Compound	Space group	System	Method	Remark	Result
PbGeSi4N8	F-43m	-	GFN1-xTB (tight binding)	-	hole mass (harmonic mean over directions) 0.536 m_e; shear modulus (Hill average) 133.9 GPa; Young's modulus (Hill average) 324.6 GPa; elastic constant C11 336.1 GPa; elastic constant C12 113.9 GPa
ZrSiO4 (zirconium silicate)	I41/amd	(100) plane strained biaxially by +0.5%	DFT (PBE)	-	hole mass (harmonic mean over directions) 2.291 m_e
SrI2 (strontium iodide)	Fm-3m	(001) plane strained biaxially by +3%	GLLB-SC	-	hole mass (harmonic mean over directions) 0.683 m_e
BiPTa2O4S4	Cm	-	DFT (PBE)	doubtful	hole mass (harmonic mean over directions) 3.054 m_e
MgZnSeTe	R3m	-	DFT (PBEsol)	-	hole mass (harmonic mean over directions) 0.248 m_e; shear modulus (Hill average) 18.26 GPa; Young's modulus (Hill average) 48.67 GPa; elastic constant C11 81.09 GPa; elastic constant C12 37.04 GPa
AlB5N6	Amm2	at 4.5 GPa	PBE+D3(BJ)	doubtful	hole mass (harmonic mean over directions) 1.129 m_e
Ge2SiN4	Pm	-	LAK	-	hole mass (harmonic mean over directions) 1.553 m_e
LaLuTaNbO8	P2	(010) plane strained biaxially by -1%	DFT (PBEsol)	-	hole mass (harmonic mean over directions) 1.932 m_e; energy relative to the unstrained cell 2.718 meV/atom; mean in-plane stress, positive in tension -3.256 GPa
AgLi2F3	I4/mmm	-	DFT (PBEsol)	-	hole mass (harmonic mean over directions) 1.112 m_e
Li2SO4 (lithium sulfate)	Fddd	-	DFT (PBE)	doubtful	hole mass (harmonic mean over directions) 4.646 m_e
AlScInN3	C2/c	C2 ordering, 71% unlike pairs	vdW-DF-C09	doubtful	hole mass (harmonic mean over directions) 0.599 m_e
Mg7SeTe6	R-3m	-	DFT (PBE)	-	hole mass (harmonic mean over directions) 0.360 m_e
SnSi4C5	R3m	(0001) plane strained biaxially by +1.5%	GFN1-xTB (tight binding)	-	hole mass (harmonic mean over directions) 1.242 m_e; energy relative to the unstrained cell 7.810 meV/atom; mean in-plane stress, positive in tension 7.011 GPa
Mg3SeTe2	P3m1	-	DFT (PBE)	-	hole mass (harmonic mean over directions) 0.458 m_e; shear modulus (Hill average) 13.41 GPa; Young's modulus (Hill average) 35.86 GPa; elastic constant C11 57.95 GPa; elastic constant C12 27.13 GPa
BaAl2HfO6	I-42m	-	DFT (PBEsol)	-	hole mass (harmonic mean over directions) 0.969 m_e
GeSi2	C2/m	[100] axis strained uniaxially by +1.5%	r2SCAN meta-GGA	-	hole mass (harmonic mean over directions) 0.191 m_e